With r2SCAN, we obtain for interstitial potassium diffusion in CaF2 [Fm-3m, no. 225] (path: the lowest for long-range travel, charge +1) (remark: it may have changed its form; not checked against measurements) a minimum hopping barrier among orientations at ε_biaxial = +2% in the (001) plane of 2.057 eV.